We ran HSE06 on the (10-10) facet of Al2Ag3Au3 [#189] (film thickness 12.5 Å) (remark: doubtful: it includes the strain energy of another functional's geometry) and found that its γ_surf is 1.14 J m-2.
We ran r2SCAN on a neutral Nb vacancy (VNb) in GaNiNb4 [#124] (relative to the pure elements, supercell of 24 atoms) and found that its defect formation enthalpy ΔH_f is 3.45 eV.
When Ge3Sn5 [I-42m] is calculated with OFR2 (remark: doubtful: it includes the strain energy of another functional's geometry), the formation enthalpy is 0.03 eV atom⁻¹.
When the (11-20) facet of Na5HCl4 [#166] (film thickness 7.8 Å) is calculated with HSE06, the calculated band gap is 4.19 eV.